Calculated properties

At the SevenNet-0 (machine-learned potential) level, Ag4CuIn (P3m1) shows a mean atomic volume of 18.0 Å³ per atom.
According to GGA-PBEsol, Lu2Tl2SSe3 (P3m1, no. 156) has an E_form of -1.34 eV/atom.